Computed values

Task: estimate the DFT-r2SCAN result for orthorhombic BaBe₂O₃ [Cmcm, #63].
Answer: mass density 4.75 g/cm3, decomposition energy (negative if stable) -7 meV/atom and atomization energy per atom 5.95 eV per atom

Q: What does DFT-r2SCAN give for trigonal AlZrTaO₆ [P321, #150]?
A: The mass density is 6.73 g/cm3, the decomposition energy (negative if stable) is 35 meV/atom and the atomization energy per atom is 7.16 eV per atom.